Calculated properties

HSE06 ΔSCF on r2SCAN+rVV10 geometries run on bare AlN(10-10), Cl atom (bonded to Al of the surface) of the adsorbed product of the step MoO2Cl2 → MoO2Cl* + Cl*, coverage 1.08 per nm² (remark: its lab check passed, but had no case like this; the product may have lower forms) finished: core-level Cl 2p3/2 binding energy (from the vacuum level of the adsorbate-free surface, calibrated to one measured line) = 203.55 eV
hybrid DFT (HSE06) run on alpha-quartz SiO2 [P3221], N on O's site next to interstitial H, charge -1, spin 1/2, about C1 symmetry, nucleus: O with 2 Si at 1.60 to 1.69 Å, 2.87 Å from the atom with the most spin (remark: this charge is never the stable one) finished: isotropic ¹⁷O hyperfine coupling a = -119 MHz, axial ¹⁷O hyperfine coupling b (A∥ = a + 2b) = -12.9 MHz, quadrupole coupling eQVzz/h of ¹⁷O = -4.67 MHz, field-gradient asymmetry η = 0.60, net spin on the atom (in its Voronoi cell) = 0.098 electrons, net s spin on the atom (in its PAW sphere) = 0.013 electrons
r2SCAN-D4//ωB97X-D3(BJ) run on the gas-phase ion-pair formation e⁻ + GeH3(vinyl) → GeH3⁻ + C2H3⁺ + e⁻ (remark: not checked against measurements) finished: thermochemical threshold energy at 0 K = 10.55 eV
collision theory for hard spheres 5 Å across run on the gas-phase oxidative addition Ir(hfac)(CO) + SiH4 → IrH(SiH3)(hfac)(CO), hfac: hexafluoroacetylacetonate (remark: not checked against measurements; no saddle was found, and the real rate may be far lower; may be far slower at low pressure) finished: log10 of an upper bound on the rate constant in cm³ molecule⁻¹ s⁻¹ (100 °C, high-pressure limit) = -9.4, log10 of an upper bound on the rate constant in cm³ molecule⁻¹ s⁻¹ (200 °C, high-pressure limit) = -9.3, log10 of an upper bound on the rate constant in cm³ molecule⁻¹ s⁻¹ (300 °C, high-pressure limit) = -9.3, log10 of an upper bound on the rate constant in cm³ molecule⁻¹ s⁻¹ (400 °C, high-pressure limit) = -9.3